## 64SiO₂–23ZnO–13ZrO₂ glass (mol%)
r2SCAN with HSE06's shift results
remark: a learned potential made the glass
computed E_Tauc: 5.629 eV
refractive index (633 nm): 1.642

## 49.4SiO₂–23.5Al₂O₃–27.2HfO₂ glass (mol%)
r2SCAN with HSE06's shift results
remark: a learned potential made the glass
computed E_Tauc: 6.163 eV
refractive index (633 nm): 1.694

## 67.4HfO₂–27.4MgO–5.3Al₂O₃ glass (mol%)
r2SCAN with HSE06's shift results
remark: a learned potential made the glass
computed E_Tauc: 5.636 eV
refractive index (633 nm): 1.981

## Si₀.₆₅B₀.₂₅Mg₀.₁O₀.₅₆₂N₀.₈₀₉ glass
r2SCAN with HSE06's shift results
remark: a learned potential made the glass
computed E_Tauc: 4.931 eV
refractive index (633 nm): 1.804